DFT results

Formula; Symmetry; Theory; Shear elastic modulus [GPa]; Tensile modulus [GPa]
Ga₂Ni₂Si; P3̄m1; DFT-r2SCAN; 82; 210
Pr₂SiP; Cmcm; DFT-r2SCAN; 47; 118
NiBi₂O₆; P3̄1m; r2SCAN+U; 52; 138
Al₂SiTe; I4̄2d; DFT-r2SCAN; 33; 83